Calculated properties

| Compound | Case | Functional | Remark | C_Q(¹⁷O) [MHz] |
|---|---|---|---|---|
| a-InGaZnO₄ at a low density of 5.53 g/cm³ | O atom (bonded to 1 Ga and 2 Zn; 3.32 Å from the defect) at an O vacancy holding one H (charge -1; as H on metal; the missing O was bonded to 1 Ga and 2 Zn; nearest metals Ga at 1.8 Å, Zn at 2.1 Å, Zn at 2.6 Å, In at 2.9 Å and Ga at 3.1 Å) | HSE06 on r2SCAN geometries | such values missed their lab check; a learned potential made the glass; the structure isn't a minimum in HSE06; it may ionize in a larger cell; metals trap two of the electrons, and in HSE06 such forms are almost never as stable as charge +1; includes a lasting rearrangement of the glass; the sign means little, as η is near 1 | -5.05 |